HSE predicts that an aluminum atom occupying a hafnium lattice site complexed with a fluorine atom occupying an oxygen lattice site in HfZrO4 in Pc (an ordered alloy, in its lowest form at each charge) (remark: the supercell may bias an open shell's anisotropy; a charge isn't stable at this strain; not checked against measurements) has a thermodynamic transition level ε(-1/-2) relative to the valence band maximum under -2% biaxial strain in the (001) plane of 5.365 eV.

r²SCAN-D4//ωB97X-D3(BJ) gives an intermediate species in the vapor-phase ligand exchange of InCl3 with AlH3 producing InHCl2 and AlH2Cl (singlet, with both the old and the new bonds) (remark: not checked against measurements) a 298 K enthalpy referenced to the isolated reactants of -144.4 kJ mol⁻¹.

BEEF-vdW on rescaled rev-vdW-DF2 geometries gives one platinum atom incorporated on the titanium sublattice of Al3Ti at 1.3 Å below the aluminum-terminated (110) face (remark: the same calculation in rev-vdW-DF2 missed its lab check on pure metals) a ΔE_sub (Pt from Pt(s), Ti to Ti(s)) of -0.22 eV and an E_segr from a like site at 4.0 Å depth to this site (negative if exothermic) of 0.11 eV.

ωB97X-D3(BJ) predicts that gaseous SnH3(SiMe3)⁻ (doublet, anion of: trihydrido(trimethylsilyl)tin) (remark: the ion is at best metastable) has a zero-point energy of 3.469 eV.